DFT results

lattice diffusion of Ge in fcc Cu by r²SCAN (remark: this method missed its lab check) -> Em(Ge_Cu–V_Cu) 0.80 eV